Formula  Space group  System  Method  Remark  Result
IrCo4Al5  Cmmm  neutral Al vacancy (next to 4 Co and 4 Ir), 40-atom cell  DFT (PBEsol)  -  mean outward shift of the defect site's first shell of neighbours -0.030 Å; largest shift of a host atom 0.052 Å
cubic CaSiO3 perovskite  Pm-3m  Pd substituting for Ca, 12.5% Pd  PBE0-1/3  doubtful: the cells may differ in a second way, such as a distortion that only some of them made, so their differences needn't come from the stated change  calculated widest gap near the Fermi level 3.898 eV; calculated gap between filled and empty levels 3.216 eV
Ba2MgBiO6  Fm-3m  neutral Ba vacancy, 30-atom cell, from the pure elements  DFT (PBEsol)  -  defect formation energy 9.7 eV
orthorhombic Al2InSc2N5  Imm2  (010) surface, 8.8 Å film  DFT (r2SCAN)  -  calculated smallest direct gap 1.943 eV
monoclinic NiMoB2  P2_1/m  (010) surface, 9.1 Å film  DFT (PBEsol)  -  work function 5.0 eV
CuAuYMg  -  (110)-oriented film, about 7 Å thick, with Pd for the outermost Au  HISS+SOC  -  calculated band gap 0.0 eV
tetragonal Rh5FeTi2B2  P4/mbm  -  PBEsol+DMFT  -  largest lasting moment of a d shell in the paramagnet 2.895 μB; largest instantaneous moment of a d shell 3.029 μB
rhombohedral Cd3Mg2S5  R-3m  (11-20) surface, 3.8 Å film  hybrid DFT (HSE06)  -  calculated smallest direct gap 2.358 eV
monoclinic Zn4Hg2S2TeSe3  Cm  -  DFT (PBEsol)  -  calculated band gap 0.0 eV
Pt3Pd4Au  C2/m  neutral Au-on-Pd antisite (next to 3 Au, 4 Pd and 5 Pt), 32-atom cell  DFT (PBEsol)  -  density of states within about 0.4 eV of the Fermi level 1.441 states/eV per atom
orthorhombic DySI  Pmmn  freestanding sheet, 1 layer  r2SCAN+D3(BJ)  not the ground state  net moment 1.7 μB per atom
triclinic Hg4SSe2Te  P1  Va_Hg (q = 0) (next to 1 S, 1 Se and 2 Te), 32-atom cell  DFT (LDA)  -  calculated gap between filled and empty levels 0.000 eV
tetragonal NiSe2  I4_1/amd  (110) surface, 9.7 Å film  HISS  -  density of states within about 0.2 eV of the Fermi level 0.418 states/eV per atom
monoclinic B4P2AsSb  Cm  (010) surface, 8.4 Å film  hybrid DFT (HSE06)  -  mean distance to the nearest neighbour 1.976 Å; distance between the film's outermost nuclei 7.545 Å; shortest distance between two atoms 1.895 Å
Hf4Ru5Zn  P4/mmm  neutral Ru vacancy (14-fold site), 40-atom cell  DFT (PBEsol)  -  density of states within about 0.4 eV of the Fermi level 0.478 states/eV per atom
tetragonal MoK2OF5  I4mm  -  RS-DDH  -  largest spin moment on one atom 0.917 μB